V₂TaNbS₈ (space group Immm) by MACE-MPA-0 (machine-learned potential) (remark: doubtful: the cell and its end members may not have kept one structure) -> energy of mixing from VNbS4 and VTaS4 in the Cmmm structure -1.335 meV/atom